TASK predicts that half-Heusler ZrPdPb has an effective mass of electrons of 0.54 m0.
HSE06 gives Cd2Hg2SSe3 (space group P3m1, trigonal) a theoretical lowest direct bandgap of 0.630 eV.